DFT results

[PBEsol ΔSCF on r²SCAN+rVV10 geometries] a-InGaZnO4 functionalized with OH at 6.9 groups/nm², C atom (in C10H14InO4; bonded to 3 H and C; one of 4 alike) of the adsorbed product of the step O-H* + In(acac)3 → O-In(acac)2* + Hacac, coverage 0.86 per nm² (remark: not checked against measurements; one small patch, and a learned potential made the glass; the surface is metastable, as it has a lower form; the product may have lower forms): core-level C 1s binding-energy shift (relative to C bonded to 3 H and C in gaseous In(acac)3) = -0.67 eV